Simulation summary

Within RPBE, one adsorbed Cl atom on an Mo(100) substrate (remark: not checked against measurements) is found to have an adatom adsorption energy, E_ads = E(slab+atom) − E(slab) − E(atom) of -4.204 eV.

one adsorbed Pt atom on the bare (110) surface of RuAl was studied in rev-vdW-DF2 (remark: the same calculation in r2SCAN+rVV10 missed its lab check on metal adatoms), where its adatom adsorption energy, E_ads = E(slab+atom) − E(slab) − E(atom) equals -5.709 eV.

one adsorbed Hf atom on an Ir(100) substrate was studied in DFT (PBEsol) (remark: the same calculation in r2SCAN+rVV10 missed its lab check on metal adatoms), where its adatom adsorption energy, E_ads = E(slab+atom) − E(slab) − E(atom) equals -9.339 eV.

Within RPBE, a single B adatom on Rh(111) (remark: not checked against measurements) is found to have an adatom adsorption energy, E_ads = E(slab+atom) − E(slab) − E(atom) of -6.041 eV.